reaction [VO(O2)2(H2O)]⁻ + H2O2 ⇌ [VO(H2O2)(O2)2]⁻ + H2O in aqueous solution, ligand, in any protonation state: peroxide by ωB97M-V/SMD//B3LYP-D4 with 12 explicit outer waters (remark: not checked against measurements, and ωB97M-V/SMD's mean absolute error on binding constants is 1.8 log units) => log10 equilibrium constant (25 °C) -3.8, Δ_rG° at 25 °C 21.6 kJ mol⁻¹
reaction [Ti(OH)4(H2O)2] + C5H9NO2 ⇌ [Ti(C5H8NO2)(OH)3(H2O)] + 2 H2O in aqueous solution, ligand, in any protonation state: L-prolinate by r2SCAN-D4/SMD//B3LYP-D4 with 12 explicit outer waters (remark: not checked against measurements, and ωB97M-V/SMD's mean absolute error on binding constants is 1.8 log units) => log10 equilibrium constant (25 °C) 5.3
ligand-exchange equilibrium [Ge(OH)4] + C2H4O3 ⇌ [Ge(C2H2O3)(OH)2(H2O)] + H2O in water, ligand, in any protonation state: glycolate by DLPNO-CCSD(T)/CBS//B3LYP-D4 plus ωB97M-V/SMD solvation with no outer waters (remark: not checked against measurements, and ωB97M-V/SMD's mean absolute error on binding constants is 8.1 log units) => log10 equilibrium constant (25 °C) -1.7
the aqueous equilibrium [TaO(OH)3(H2O)2] + C2H4O3 ⇌ [Ta(C2H2O3)(OH)3(H2O)] + 2 H2O, ligand, in any protonation state: glycolate by ωB97M-V/C-PCM//B3LYP-D4 with no outer waters (remark: not checked against measurements, and ωB97M-V/SMD's mean absolute error on binding constants is 8.1 log units) => log10 equilibrium constant (25 °C) 11.6